Simulation summary

When Si0.8125Ge0.1875/Si0.3125Ge0.6875 on Si0.3125Ge0.6875(001) is calculated with HSE06 + spin-orbit coupling, the barrier height for electrons going from Si0.8125Ge0.1875 to Si0.3125Ge0.6875 is 0.474 eV, the barrier height for holes going from Si0.8125Ge0.1875 to Si0.3125Ge0.6875 is -0.271 eV, the calculated bandgap of Si0.8125Ge0.1875 is 0.729 eV and the calculated bandgap of Si0.3125Ge0.6875 is 0.931 eV.
We ran r²SCAN+rVV10 on rhombohedral molybdenum diboride (10-14)/tetragonal Zr3GeO8(101) and found that its shortest interatomic distance across the interface is 1.40 Å and its interface dipole barrier is 1.48 eV.